Calculated properties

cubic Sc2O3, N_O-N_O pair, most stable geometry for each charge state
functional: hybrid DFT (HSE06)
remark: the supercell may bias an open shell's anisotropy; not checked against measurements
biaxial strain coefficient of the defect formation energy ((001) plane, tensile positive), lowest value over all orientations, charge state +2, Fermi energy at the valence-band edge: -147 meV/%
max. slope of formation energy vs. (001) biaxial tensile strain across orientational variants of the defect, q = +2, E_F = VBM: 20 meV/%
dE_f/dε for uniaxial stress ∥ [110] (ε > 0 in tension, q = +2, E_F = E_VBM, min. over orientations): -56 meV/%
upper limit over orientations of the formation energy vs. tensile strain slope, uniaxial stress along [110], charge +2, Fermi energy at the valence band edge: 51 meV/%

anatase TiO2 (space group I41/amd), N on O's site next to Y on Ti's site, in its lowest form at each charge
functional: DD-r2SCAN
remark: the supercell may bias an open shell's anisotropy; not checked against measurements
biaxial strain coefficient of the formation energy ((001) plane, tensile strain positive) in charge state +1, Fermi energy at the valence-band maximum: -142 meV/%
dE_f/dε for uniaxial stress ∥ [100] (ε > 0 in tension, q = +1, E_F = E_VBM, min. over orientations): -74 meV/%
upper limit over orientations of the formation energy vs. tensile strain slope, uniaxial stress along [100], charge +1, Fermi energy at the valence band edge: -39 meV/%

β-Ga2O3, Ca_Ga-Li_i pair, most stable geometry for each charge state
functional: DD-r2SCAN
remark: the supercell may bias an open shell's anisotropy; not checked against measurements
biaxial strain coefficient of the formation energy ((001) plane, tensile strain positive) in charge state +1, Fermi energy at the valence-band maximum: -422 meV/%
formation energy strain slope, uniaxial tension ∥ [100], q = +1, E_F − E_VBM = 0: -170 meV/%

zircon (ZrSiO4), F_O-N_O pair, most stable geometry for each charge state
functional: hybrid DFT (HSE06)
remark: the supercell may bias an open shell's anisotropy; not checked against measurements
biaxial strain coefficient of the formation energy ((001) plane, tensile strain positive) in charge state +1, Fermi energy at the valence-band maximum: -66 meV/%
dE_f/dε for uniaxial stress ∥ [100] (ε > 0 in tension, q = +1, E_F = E_VBM, min. over orientations): -90 meV/%
upper limit over orientations of the formation energy vs. tensile strain slope, uniaxial stress along [100], charge +1, Fermi energy at the valence band edge: 27 meV/%

cuprite Cu2O, Zn_Cu-H_i pair, most stable geometry for each charge state
functional: hybrid DFT (HSE06)
remark: the supercell may bias an open shell's anisotropy; not checked against measurements
biaxial strain coefficient of the defect formation energy ((001) plane, tensile positive), lowest value over all orientations, charge state +1, Fermi energy at the valence-band edge: -29 meV/%
max. slope of formation energy vs. (001) biaxial tensile strain across orientational variants of the defect, q = +1, E_F = VBM: 23 meV/%
dE_f/dε for uniaxial stress ∥ [110] (ε > 0 in tension, q = +1, E_F = E_VBM, min. over orientations): -13 meV/%
upper limit over orientations of the formation energy vs. tensile strain slope, uniaxial stress along [110], charge +1, Fermi energy at the valence band edge: 17 meV/%

alpha-Al2O3, Ca_Al-Y_Al pair, most stable geometry for each charge state
functional: DFT (r2SCAN)
remark: the supercell may bias an open shell's anisotropy; not checked against measurements
biaxial strain coefficient of the formation energy, (001) plane, tensile strain positive, charge state q = 0: -786 meV/%
minimum ∂E_form/∂ε over orientations, uniaxial tension along [100] with lateral relaxation, charge state 0: -311 meV/%
maximum ∂E_form/∂ε over orientations, uniaxial tension along [100] with lateral relaxation, charge state 0: -257 meV/%

baddeleyite-type HfO2, Lu_Hf-Ta_Hf pair, most stable geometry for each charge state
functional: hybrid DFT (HSE06)
remark: the supercell may bias an open shell's anisotropy; not checked against measurements
biaxial strain coefficient of the formation energy ((001) plane, tensile strain positive) in charge state +1, Fermi energy at the valence-band maximum: -27 meV/%
formation energy strain slope, uniaxial tension ∥ [100], q = +1, E_F − E_VBM = 0: -3 meV/%

HfZrO4 (space group Pc), Ga on Hf's site next to W on Hf's site, an ordered alloy, in its lowest form at each charge
functional: hybrid DFT (HSE06)
remark: the supercell may bias an open shell's anisotropy; not checked against measurements
biaxial strain coefficient of the formation energy, (001) plane, tensile strain positive, charge state q = 0: 75 meV/%
formation energy change per unit tensile strain under [100] uniaxial stress, defect charge 0: -5 meV/%